DFT results

## a stack of α-In2Se3-type In2S3 (fourfold side up), α-In2Se3-type In2S3 (fourfold side down) and α-In2Se3-type In2S3 (fourfold side down) (bottom to top) in AcBbA BaAcB AbBcA stacking, sites lettered from the bottom, anions in capitals
HSE06 on r2SCAN+rVV10 geometries results
remark: not checked against measurements; rough, as the gap is nearly or fully closed
valence band edge relative to the vacuum level above the top surface (at 0.25 of the distance from Γ to M): -7.761 eV
contribution of layer 1 from the bottom to the valence band maximum: 0.00 %
contribution of layer 2 from the bottom to the valence band maximum: 0.00 %
contribution of layer 3 from the bottom to the valence band maximum: 100 %
CBM at Γ vs. vacuum (top surface): -7.639 eV
contribution of layer 1 from the bottom to the conduction band minimum: 50 %